6H-Ba3Cr2MoO9: calculated and measured properties

### Lattice constant c
| source | value | notes |
|---|---|---|
| PBE+U | 14.18 Å | calculated |
| lab | 14 Å | hexagonal BaTiO3 type |

### Lattice constant a
| source | value | notes |
|---|---|---|
| PBE+U | 5.764 Å | calculated |
| lab | 5.72 Å | hexagonal BaTiO3 type |